Simulation summary

| Compound | Symmetry | System | lab value | Method | Computed smallest direct gap [eV] |
|---|---|---|---|---|---|
| chalcopyrite copper gallium sulfide | I4̄2d | -0.75% uniaxial strain along [100] | unstrained CuGaS2 (chalcopyrite, I-42d): band gap = 2.5 eV (298 K, direct) | GW (G₀W₀@r²SCAN) | 1.684 |